Computed values

Within LDA, LiLaMo₃O₈ in P3m1, no. 156 (element: Li) is found to have a Li EFG Vzz of -0.243 10²¹ V/m², an EFG asymmetry parameter η at Li of 0.00, a CQ(⁷Li) of 0.235 MHz and a ν_NQR(⁷Li) of 0.118 MHz.
Within r2SCAN, Li2MgIrGe in R3m (element: Li) is found to have a Li EFG Vzz of 0.235 10²¹ V/m², an EFG asymmetry parameter η at Li of 0.00, a CQ(⁷Li) of 0.228 MHz and a ν_NQR(⁷Li) of 0.114 MHz.